Compound; Space group; Case; Method; Remark; Result
Li4AsCl; R-3m; -; DFT-PBE; -; atomic volume 19.8 Å³/atom
barium manganite; P63mc; no spin; DFT-r2SCAN; doubtful: it includes the strain energy of another functional's geometry; energy difference ΔE with respect to the ferromagnetically initialised state 1565 meV per Mn atom